1. orthorhombic ZnCoFeSi (space group Pmma), superlattice with 2/2 periodicity: PBEsol+SOC net magnetic moment μ 0.10 Bohr magnetons per atom